* ordered Cs$_{0.5}$Rb$_{0.5}$H (R$\bar{3}$m, No. 166), (11$\bar{2}$0) surface plane, 4.4-Å-thick slab: PW91 (remark: doubtful: it includes the strain energy of another functional's geometry) E$_{surf}$ 0.17 J/m^2
* FeNi (Cccm, No. 66), (001) surface plane, 8.7-Å-thick slab: RPBE (remark: doubtful: it includes the strain energy of another functional's geometry) E$_{surf}$ 2.37 J/m^2
* KO$_3$Sb (R$\bar{3}$, No. 148), (11$\bar{2}$0) surface plane, 11.0-Å-thick slab: PBE E$_{surf}$ 0.56 J/m^2
* CoSi$_2$TiZr (I$\bar{4}$m2, No. 119), (100) surface plane, 3.8-Å-thick slab: revPBE (remark: doubtful: it includes the strain energy of another functional's geometry) E$_{surf}$ 1.66 J/m^2
* BiLiO$_3$ (R$\bar{3}$c, No. 167), (11$\bar{2}$0) surface plane, 8.2-Å-thick slab: PET-MAD-S 1.6 (machine-learned potential) E$_{surf}$ 1.23 J/m^2
* Fe$_3$Mn (Cmmm, No. 65), (010) surface plane, 6.0-Å-thick slab: PET-OMat-S (machine-learned potential) E$_{surf}$ 2.55 J/m^2
* TiGeSi (C2/c), (001) surface, 8.6 Å film: vdW-DF2 (remark: doubtful: it includes the strain energy of another functional's geometry) E$_{surf}$ 1.17 J/m^2
* GeSiO4 (Pmn21), (100) surface, 7.0 Å film: PET-OMAD-S (machine-learned potential) E$_{surf}$ 2.42 J/m^2
* B$_2$CoFeNi$_2$ (Fmm2, No. 42), (110) surface plane, 3.6-Å-thick slab: PBEsol E$_{surf}$ 2.78 J/m^2
* wurtzite HgS (P6$_3$mc, No. 186), (10$\bar{1}$0) surface plane, 11.0-Å-thick slab: PBE E$_{surf}$ 0.14 J/m^2
* rock-salt LaSe, (110) surface plane, 12.7-Å-thick slab: PBEsol (remark: doubtful: it includes the strain energy of another functional's geometry) E$_{surf}$ 0.99 J/m^2
* AlAsBN (R3m, No. 160), (11$\bar{2}$0) surface plane, 4.9-Å-thick slab: PET-OMAD-S (machine-learned potential) E$_{surf}$ 1.28 J/m^2
* AlB$_2$Re$_2$ (Cmmm, No. 65), (110) surface plane, 5.8-Å-thick slab: LDA E$_{surf}$ 3.23 J/m^2
* ordered PtGe$_{0.5}$Si$_{0.5}$ (Pmc2$_1$, No. 26), (010) surface plane, 6.0-Å-thick slab: PET-MAD-S 1.6 (machine-learned potential) E$_{surf}$ 1.72 J/m^2
* Al$_5$Cu$_2$Ni$_2$Pt (P3m1, No. 156), (11$\bar{2}$0) surface plane, 7.9-Å-thick slab: PBE (remark: doubtful: it includes the strain energy of another functional's geometry) E$_{surf}$ 1.53 J/m^2
* CaFCl (P63/mmc), (11-20) surface, 9.8 Å film: PBE E$_{surf}$ 0.51 J/m^2
* Fe2CoNi (Imm2), (100) surface, 3.7 Å film: PBE E$_{surf}$ 2.19 J/m^2
* CoSiTi (Pnma, No. 62), (010) surface plane, 3.7-Å-thick slab: MACE-MPA-0 (machine-learned potential) E$_{surf}$ 2.35 J/m^2
* AlCu$_2$InO$_4$ (P$\bar{3}$m1, No. 164), (10$\bar{1}$0) surface plane, 8.1-Å-thick slab: SevenNet-l3i5 (machine-learned potential) E$_{surf}$ 0.47 J/m^2
* rock-salt HfN (Fm-3m), (001) surface, 6.7 Å film: PBEsol E$_{surf}$ 1.68 J/m^2
* Sr2CN2Cl2 (C2/m), (010) surface, 4.2 Å film: r2SCAN+D4 (remark: doubtful: it includes the strain energy of another functional's geometry) E$_{surf}$ 0.49 J/m^2
* Ca$_2$N (R$\bar{3}$m, No. 166), (11$\bar{2}$0) surface plane, 9.0-Å-thick slab: MACE-MPA-0 (machine-learned potential) E$_{surf}$ 0.82 J/m^2
* AsBaFZn (P4/nmm, No. 129), (100) surface plane, 8.4-Å-thick slab: r2SCAN+rVV10 (remark: doubtful: it includes the strain energy of another functional's geometry) E$_{surf}$ 0.78 J/m^2
* CsCl-type AlIr, (110) surface plane, 4.2-Å-thick slab: PBE (remark: doubtful: it includes the strain energy of another functional's geometry) E$_{surf}$ 2.17 J/m^2
* ferroelectric LiNbO3 (R3c), (11-20) surface, 7.7 Å film: PBE (remark: doubtful: it includes the strain energy of another functional's geometry) E$_{surf}$ 1.04 J/m^2
* CdHg$_2$SeTe$_2$ (P3m1, No. 156), (11$\bar{2}$0) surface plane, 4.6-Å-thick slab: MACE-MPA-0 (machine-learned potential) E$_{surf}$ 0.10 J/m^2
* C$_2$GaV (R3m, No. 160), (11$\bar{2}$0) surface plane, 9.9-Å-thick slab: LDA (remark: doubtful: it includes the strain energy of another functional's geometry) E$_{surf}$ 2.17 J/m^2
* BaS$_2$Sn (P2$_1$/c, No. 14), (010) surface plane, 6.0-Å-thick slab: PET-OMAD-S+D3(BJ) (machine-learned potential) E$_{surf}$ 0.46 J/m^2
* Ni$_3$Sb$_2$Sn$_2$ (C2/m, No. 12), (001) surface plane, 5.2-Å-thick slab: SevenNet-0 (machine-learned potential) E$_{surf}$ 0.48 J/m^2
* ZrCuSiP (P4/nmm), (100) surface, 7.1 Å film: PBEsol E$_{surf}$ 2.01 J/m^2
* NNbTa (P4/nmm, No. 129), (100) surface plane, 6.2-Å-thick slab: PBEsol E$_{surf}$ 2.69 J/m^2
* beta-Si3N4 (P63/m), (0001) surface, 7.3 Å film: PET-MAD-S 1.6 (machine-learned potential) E$_{surf}$ 2.99 J/m^2; vs observed: Si3N4 (phase not stated): mean surface energy 1.8 J/m² (powder, clean, not oxidised)